First-principles data

Formula  Case  Method  Remark  Result
Si dangling bond (three O back bonds) near the interface of SiO2 with the polar faces of 4H-SiC  4.6 Å into the amorphous SiO2 from interface 1, the Si face, (0001), of 4H-SiC against SiO2, total charge 0, reaction: Si• + HF → Si-F + H  LC-ωPBE  one path at one site in one model; the released atom ends up bonded, not free; an end point may not be fully relaxed; more than one step, with one saddle converged; not checked against measurements  reverse activation energy 4.32 eV
defect complex V_O + 2 H near the heterointerface of an amorphous HfO2 film on amorphous SiO2  in the amorphous HfO2, 0.3 Å away from interface 1  DFT-r2SCAN  one site in one model; a metastable level in HSE06; the glass itself may hold the carrier; the passivant doesn't stay bonded at the defect; a nearby site is lower; a lower state of another sort isn't counted; an unsure charge correction; the same calculation in HSE06 missed its lab check  thermodynamic charge-state transition energy (+4/+3) measured from the valence band top of amorphous HfO2 3.48 eV
gas-phase dissociation MoO(Me-amd)2⁻ → MoO(Me-amd) + Me-amd⁻  Me-amd: N,N'-dimethylacetamidinato  ωB97M-V//ωB97X-D3(BJ)  not checked against measurements; the ion is at best metastable; a dipole-bound anion wouldn't show in this basis  dissociation energy D_0 2.35 eV
β-Si3N4(0001) with surface group densities of 6.0 nm⁻² (OH) and 6.0 nm⁻² (NH)  reaction O-[C3H9Si]* + MoCl5 → O-MoCl4* + [C3H9Si]Cl at a full inhibitor layer of (dimethylamino)trimethylsilane (bound by SiMe3(NMe2) + H* → SiC3H9* + C2H7N; 2.0 per nm²), simulation cell cross-section 1.50 nm²  optB88-vdW//r2SCAN+rVV10  not checked against measurements; the separated products may be too high; the slab has a lower form  overall energy change of reaction from isolated reactants to isolated products 0.27 eV